Within r2SCAN+rVV10, RbTl2VBr8 (space group P2/m, monoclinic) is found to have a magnitude of the Tl spin magnetic moment with spin-orbit coupling of 0.16 μ_B and a magnitude of the V spin magnetic moment with spin-orbit coupling of 1.49 μ_B.